Computed values

Crystal; Theory; Shear modulus [GPa]; Young's modulus [GPa]
alpha-praseodymium metaborate; r2SCAN+rVV10; 61; 160